Task: estimate the GW (G0W0 from HSE06) result for Cs2Pt4S5Se (Cm).
Answer: theoretical energy band gap 2.49 eV

Task: estimate the HSE result for SrCo2SiGe (I4mm).
Answer: theoretical energy band gap 0.00 eV

Q: What does rev-vdW-DF2 give for CaO2Sn (Pmmn)?
A: The theoretical energy band gap is 0.71 eV.

Q: What does r²SCAN give for ZnIrF6 (R-3)?
A: The theoretical energy band gap is 0.48 eV.

Task: estimate the GGA-PBEsol result for Ti4WCo (Cmmm).
Answer: theoretical energy band gap 0.00 eV

Task: estimate the OFR2 result for FeNi6Pd (P-6m2).
Answer: theoretical energy band gap 0.00 eV

Task: estimate the PBEsol+SOC result for LuNiSi (I4_1md) (cell parameters taken from CeNiSi).
Answer: theoretical energy band gap 0.00 eV

Q: What does HSE06+D3(BJ) give for Nb3S8Ti (P-3m1) (under biaxial strain of -3% in the (0001) plane)?
A: The theoretical energy band gap is 0.00 eV.